Simulation summary

We ran DFT (r2SCAN) on Hf3GeN (space group Cmcm, No. 63) and found that its median-to-maximum ratio of the plasma frequencies along the three principal axes is 0.65, its flat-surface solar absorptance is 47 %, its luminous transmittance in daylight (10 nm film) is 29 %, its −Re(ε)/Im(ε) at a wavelength of 800 nm is 0.00, its reflectivity at 800 nm is 54 % and its reflectance difference between polarizations at 800 nm is 4 points. When Ba2Pd (space group P42/mnm, No. 136) is calculated with DFT (r2SCAN), the median-to-maximum ratio of the plasma frequencies along the three principal axes is 1, the flat-surface solar absorptance is 50 %, the luminous transmittance in daylight (10 nm film) is 58 %, the −Re(ε)/Im(ε) at a wavelength of 633 nm is 0.77, the reflectivity at 633 nm is 59 % and the reflectance difference between polarizations at 633 nm is 11 points. We ran r2SCAN+rVV10 on PtTe6 (space group R-3, No. 148) and found that its median-to-maximum ratio of the plasma frequencies along the three principal axes is 0.97, its flat-surface solar absorptance is 20 %, its luminous transmittance in daylight (10 nm film) is 19 %, its −Re(ε)/Im(ε) at a wavelength of 532 nm is 1.64, its reflectivity at 532 nm is 81 % and its reflectance difference between polarizations at 532 nm is 1 points. When K2HfTe2Br (space group P-3m1, No. 164) is calculated with r2SCAN+rVV10, the median-to-maximum ratio of the plasma frequencies along the three principal axes is 1, the flat-surface solar absorptance is 74 %, the luminous transmittance in daylight (200 nm film) is 5 %, the −Re(ε)/Im(ε) at a wavelength of 555 nm is 0.00, the reflectivity at 555 nm is 21 % and the reflectance difference between polarizations at 555 nm is 2 points. When LiTa8Mo4N16 (space group P4/mmm, No. 123) is calculated with r2SCAN+rVV10, the median-to-maximum ratio of the plasma frequencies along the three principal axes is 1, the flat-surface solar absorptance is 35 %, the luminous transmittance in daylight (10 nm film) is 32 %, the −Re(ε)/Im(ε) at a wavelength of 633 nm is 0.00, the reflectivity at 633 nm is 70 % and the reflectance difference between polarizations at 633 nm is 25 points. When Mo6O3Br8 (space group Pm-3m) is calculated with DFT (r2SCAN), the median-to-maximum ratio of the plasma frequencies along the three principal axes is 1, the flat-surface solar absorptance is 75 %, the luminous transmittance in daylight (200 nm film) is 26 %, the −Re(ε)/Im(ε) at a wavelength of 555 nm is 0.00, the reflectivity at 555 nm is 29 % and the reflectance difference between polarizations at 555 nm is 0 points. We ran DFT (r2SCAN) on Mo2O3N (space group P21, No. 4) and found that its median-to-maximum ratio of the plasma frequencies along the three principal axes is 0.96, its flat-surface solar absorptance is 65 %, its luminous transmittance in daylight (200 nm film) is 1 %, its −Re(ε)/Im(ε) at a wavelength of 555 nm is 0.00, its reflectivity at 555 nm is 31 % and its reflectance difference between polarizations at 555 nm is 12 points. When SrAl3 (space group R-3m, No. 166) is calculated with DFT (r2SCAN), the median-to-maximum ratio of the plasma frequencies along the three principal axes is 1, the flat-surface solar absorptance is 31 %, the luminous transmittance in daylight (10 nm film) is 17 %, the −Re(ε)/Im(ε) at a wavelength of 350 nm is 0.85, the reflectivity at 350 nm is 67 % and the reflectance difference between polarizations at 350 nm is 10 points. When NaBiMo2O6 (space group Fm-3m) is calculated with DFT (r2SCAN), the median-to-maximum ratio of the plasma frequencies along the three principal axes is 0.77, the flat-surface solar absorptance is 33 %, the luminous transmittance in daylight (10 nm film) is 67 %, the −Re(ε)/Im(ε) at a wavelength of 633 nm is 1.72, the reflectivity at 633 nm is 75 % and the CIELAB a* − b* is -27. We ran r2SCAN+rVV10 on Y2MnTe7 (space group Cmmm, No. 65) and found that its median-to-maximum ratio of the plasma frequencies along the three principal axes is 0.97, its flat-surface solar absorptance is 44 %, its luminous transmittance in daylight (10 nm film) is 60 %, its −Re(ε)/Im(ε) at a wavelength of 633 nm is 0.00, its reflectivity at 633 nm is 49 % and its reflectance difference between polarizations at 633 nm is 29 points. We ran DFT (r2SCAN) on Co2C (dicobalt carbide) (space group Pnnm, No. 58) and found that its median-to-maximum ratio of the plasma frequencies along the three principal axes is 0.87, its flat-surface solar absorptance is 45 %, its luminous transmittance in daylight (10 nm film) is 23 %, its −Re(ε)/Im(ε) at a wavelength of 633 nm is 0.00, its reflectivity at 633 nm is 50 % and its reflectance difference between polarizations at 633 nm is 4 points. We ran DFT (r2SCAN) on TiCrRe2 (space group Fm-3m, No. 225) and found that its median-to-maximum ratio of the plasma frequencies along the three principal axes is 1, its flat-surface solar absorptance is 34 %, its luminous transmittance in daylight (10 nm film) is 13 %, its −Re(ε)/Im(ε) at a wavelength of 633 nm is 0.01, its reflectivity at 633 nm is 61 % and its reflectance difference between polarizations at 633 nm is 0 points. When Ba2VMoO6 (space group Fm-3m) is calculated with DFT (r2SCAN) (remark: only rough, in a semimetal), the median-to-maximum ratio of the plasma frequencies along the three principal axes is 1. When CaYTe2 (space group Fd-3m, No. 227) is calculated with DFT (r2SCAN), the median-to-maximum ratio of the plasma frequencies along the three principal axes is 1, the flat-surface solar absorptance is 63 %, the luminous transmittance in daylight (200 nm film) is 11 %, the −Re(ε)/Im(ε) at a wavelength of 555 nm is 0.00, the reflectivity at 555 nm is 13 % and the reflectance difference between polarizations at 555 nm is 0 points. We ran DFT (r2SCAN) on VRuRh3Ir (space group Amm2, No. 38) and found that its median-to-maximum ratio of the plasma frequencies along the three principal axes is 0.94, its flat-surface solar absorptance is 24 %, its luminous transmittance in daylight (10 nm film) is 7 %, its −Re(ε)/Im(ε) at a wavelength of 633 nm is 0.44, its reflectivity at 633 nm is 75 % and its reflectance difference between polarizations at 633 nm is 1 points. We ran DFT (r2SCAN) on Pa2Fe3Co (space group Pmna, No. 53) and found that its median-to-maximum ratio of the plasma frequencies along the three principal axes is 0.98, its flat-surface solar absorptance is 37 %, its luminous transmittance in daylight (10 nm film) is 12 %, its −Re(ε)/Im(ε) at a wavelength of 633 nm is 0.00, its reflectivity at 633 nm is 62 % and its reflectance difference between polarizations at 633 nm is 2 points.